Calculated properties

With r2SCAN+rVV10, we obtain for a surface W atom (bonded to 10 W, and to 2 C of the adsorbate; 0.2 Å above the adsorbate-free surface's top heavy atom; one of 2 alike) beside intact adsorbed tricarbonyl(2,3-dimethylbutadiene)ruthenium on clean W(110) (coverage 0.88 per nm²) (remark: at best metastable, as a reacted form is lower) a minimum W–W bond length of 2.73 Å, a maximum W–W bond length of 3.26 Å, a minimum W–C bond distance to the adsorbed species of 2.21 Å and a max. W-C bond length (substrate-adsorbate) of 2.30 Å.